When TaNbMoP₃ [P3m1] (under +1% of biaxial strain in the (0001) plane) is calculated with PW91, the mean density of states in a window of roughly ±0.4 eV centred on EF is 0.361 states/eV per atom.